Simulation summary

PBEsol predicts that S diffusion along the coincidence interface of Cu(111) with Ta-terminated WC-type TaN(0001) (lattices matched 4:3 by surface cells, in-plane rotation 30°, TaN lattice strained to fit by -0.6% and -0.6%) (remark: the same calculation in r2SCAN missed its lab check; an idealized interface; may depend on the cell's width) has an E<sub>m</sub> of the S–vacancy complex on Cu sites, ∥ [-101] of 0.67 eV and an E<sub>m</sub> of the S–vacancy complex on Cu sites, ∥ [1-21] of 0.67 eV.